Calculations on the band of the C-C stretch of CH bonded to two C and Ru (mixed with the bend of CH bonded to two C and Ru; the lower in wavenumber of 2 such; 2 modes per cell) at the reacting site before the step O-Ru(EtCp)* + N2H4 → O-Ru(NHNH2)* + EtCpH (earlier: Ru(EtCp)(dmpd) binds at O-H and loses dmpd as Hdmpd; dmpd = 2,4-dimethylpentadienyl) on α-cristobalite SiO2(101) with 4.9 single silanols per nm² (1.6 nm² cell) with r2SCAN+rVV10 (remark: not checked against measurements) yield a surface-normal component of the infrared intensity per cell of 0.8 km/mol.